Q: What does DFT-HSE06 give for a neutral germanium antisite on the zinc site (site 3 of 3) in Zn5Ir6Ge in Cmmm (36 atoms per supercell, pure elements as reference) (remark: doubtful: it includes the strain energy of another functional's geometry)?
A: The formation energy is -0.9 eV.